Within rev-vdW-DF2, the reaction C2H2* → CHC* + H* on Sc/Si-terminated ScSi(010) (axes c < a < b) (remark: not checked against measurements) is found to have an energy of reaction with all species adsorbed separately of 0.19 eV.

Within optB88-vdW//rev-vdW-DF2, CHCCHCHCHC(ads) → CCHCHCHC(ads) + CH(ads) on Pt(111) (remark: not checked against measurements) is found to have an energy of reaction with all species adsorbed separately of -0.43 eV.

The reaction Ga-O + H2S → Ga-SH + H-O of one molecule with one Ga-O bond in amorphous phase of Ga<sub>2</sub>O<sub>3</sub> (averaged over 3 representative bonds) was studied in rev-vdW-DF2 on r2SCAN+rVV10 geometries (remark: the same calculation in r2SCAN+rVV10 missed its lab check on reaction energies; a learned potential made the glass; the search is unsure in glasses with a metal; many such bonds gave no path; at some sites the attacked bond doesn't fully break; at some sites it includes a lasting rearrangement of the glass), where its reaction energy relative to the gas-phase molecule and the pristine glass (negative = exothermic) equals 1.41 eV.

decomposition of adsorbed SiF<sub>2</sub>CH<sub>3</sub> to adsorbed CH<sub>3</sub> and adsorbed SiF<sub>2</sub> on Co/Si-terminated CoSi<sub>2</sub>(110) was studied in optB88-vdW//rev-vdW-DF2 (remark: not checked against measurements), where its energy of reaction with all species adsorbed separately equals 0.29 eV.

the surface step Ni(CH<sub>2</sub>CHCH<sub>2</sub>)* + O* → Ni* + CH<sub>2</sub>CHCH<sub>2</sub>O* on the Ni(111) surface was studied in optB88-vdW//rev-vdW-DF2 (remark: this method puts whole depositions too far uphill), where its energy of reaction with all species adsorbed separately equals 0.86 eV.

Within rev-vdW-DF2, SiClF<sub>3</sub>(ads) → SiClF<sub>2</sub>(ads) + F(ads) on HfSi(210) (Si termination, b < c < a setting) (remark: not checked against measurements) is found to have an energy of reaction with all species adsorbed separately of -1.40 eV.

Within r2SCAN+rVV10//rev-vdW-DF2, the reaction BH3* → BH2* + H* on Mo(110) precovered with 2.3 acac per nm² (1.75 nm² cell, acac: acetylacetonate) (remark: not checked against measurements; the layer rearranges into a higher form than its reference, and a lower one may exist; the layer has a lower arrangement that the search missed) is found to have an energy of reaction with all species adsorbed separately of -0.21 eV.

The reaction O-H* + O-HfCl3* → (O)2HfCl2* + HCl (later ligand exchange; following O-H* + HfCl4 → O-HfCl3* + HCl; the grafted Hf is bonded to one O and one OH of the surface) on amorphous HfO<sub>2</sub> with a surface OH concentration of 6.7 per nm² (1.19 nm² surface cell) was studied in HSE06-D3(BJ)//r2SCAN+rVV10 (remark: not checked against measurements; one patch of a glass that a learned potential made), where its ΔE<sub>rxn</sub> (separated products, best site found) equals 1.00 eV.

Within r2SCAN+rVV10//rev-vdW-DF2, the reaction SiH<sub>2</sub>I<sub>2</sub>* → SiHI<sub>2</sub>* + H* on Co/Si-terminated CoSi(100) precovered with 1.9 (Cp) per nm² (surface cell area 1.56 nm²) (remark: not checked against measurements; it may split as it lands; the slab's lower magnetic state isn't used) is found to have an energy of reaction with all species adsorbed separately of -0.13 eV.

Within rev-vdW-DF2, the surface reaction cyclo[CH<sub>2</sub>CH<sub>2</sub>CH<sub>2</sub>CHCH](ads) → cyclo[CH<sub>2</sub>CH<sub>2</sub>CHCHCH](ads) + H(ads) on Rh(100) (remark: not checked against measurements) is found to have an energy of reaction with all species adsorbed separately of -0.37 eV.

the reaction AlH(N(CH3)2)* → AlH* + N(CH3)2* on Al-terminated NiAl(100) was studied in RPBE//rev-vdW-DF2 (remark: this method puts whole depositions too far uphill), where its energy of reaction with all species adsorbed separately equals -0.48 eV.

Within RPBE//rev-vdW-DF2, the reaction WBr* → W* + Br* on Si-terminated tetragonal WSi<sub>2</sub>(112) precovered with 14.5 Si per nm² (surface cell area 1.24 nm²) (remark: this method puts whole depositions too far uphill; the surface itself rearranges; the layer rearranges into a lower form than its reference; an adsorbed state may be short-lived; the search may have missed a lower arrangement of the layer) is found to have an energy of reaction with all species adsorbed separately of -0.14 eV.